Computed values

compound  system  theory  Wiberg bond order from Fe to HS  lowest Wiberg bond order from Fe to water  highest Wiberg bond order from Fe to water
[Fe(HS)(H<sub>2</sub>O)<sub>5</sub>]2+ cation in aqueous media  octahedral, sextet; ligand, in any protonation state: sulfide  ωB97M-V/SMD//B3LYP-D4 with no outer waters  0.86  0.14  0.22